DFT results

## CoMnP2O7 in P1
r2SCAN+U shifted to the HSE06 gap results
refractive index at 589 nm (at 22° from a): 1.70
refractive index at 589 nm (at 32° from c): 1.72
refractive index at 589 nm (at 22° from b): 1.73

## Mn3Cr3Nb2O16 in P1
r2SCAN+U results
other spins edge below the valence band top: 1.33 eV
other spins edge above the conduction band bottom: 1.52 eV

## SrGeSeO6 in P-31c
r²SCAN results
formation energy: -1.7 eV/atom

## Ba3InSb2O9 in P-3m1
r²SCAN results
interband ε2 (3 eV): 0.21
interband ε2 (5 eV): 1.3

## Bi3AlBa3 in Cmce
r2SCAN+rVV10 results
band centre from the valence band top (filled shells, Bi 6p): -1.38 eV

## ordered NaIn0.75Ga0.25O2 in R-3m
r²SCAN results
electrons per atom (filled shells, Ga 4p): 0.8
band centre from the valence band top (filled shells, Ga 4p): -2.76 eV
electrons per atom (filled shells, O 2p): 5.1
band centre from the valence band top (filled shells, O 2p): -1.59 eV

## C8H16CuN8Pt in P-1
r2SCAN+rVV10 results
effective density of valence states at 300 K: 8.6e+20 per cm³
distance to the next valence band of its spin: 0.95 eV
distance to the valence top of the other spin: 0.43 eV

## Hf6P2S in C2/m
r²SCAN results
volume: 19 Å³/atom

## ordered BaAu2Ge0.5Si1.5 in P-4m2
r²SCAN results
mean Bader charge (Ba): 1.30 e
mean Bader charge (Au): -0.90 e
mean Bader charge (Ge): 0.18 e
mean Bader charge (Si): 0.27 e

## Al3Ir4Nb in P4/mmm
r²SCAN results
formation energy: -1.0 eV/atom

## GaNi4Ca in Cmmm
r²SCAN results
volume: 14 Å³/atom

## HfNiBr6 in P-31c
HSE results
calculated band gap: 3.7 eV

## hexagonal MnLiBO3
r2SCAN+U results
net magnetic moment: 0.0 μB/atom

## Zn3O2H2F4 in Pnnm
r²SCAN results
calculated least direct gap: 3.90 eV

## BeRbBr3 in C2/m
r2SCAN+rVV10 shifted to the HSE06 gap results
refractive index at long wavelengths: 1.75
electronic permittivity: 3.05
refractive index at 589 nm: 1.77
birefringence at long wavelengths: 0.026
birefringence at 589 nm: 0.028
Abbe number: 41

## Ni2Pd2Pt5 in C2/m
r²SCAN results
magnetisation: 0.35 T
spin polarisation at Fermi level: -28 %